Computed values

TPSS predicts that K<sub>4</sub>Na<sub>4</sub>Si<sub>3</sub>GeAs<sub>8</sub> (space group C2) (remark: doubtful: it includes the strain energy of another functional's geometry) has a mixing energy relative to KNaGeAs<sub>2</sub> and KNaSiAs<sub>2</sub> in the Ima2 structure of 0.607 meV atom⁻¹.
TPSS gives K<sub>4</sub>Na<sub>4</sub>SiGe<sub>3</sub>As<sub>8</sub> (space group C2) (remark: doubtful: it includes the strain energy of another functional's geometry) a mixing energy relative to KNaGeAs<sub>2</sub> and KNaSiAs<sub>2</sub> in the Ima2 structure of 0.652 meV atom⁻¹.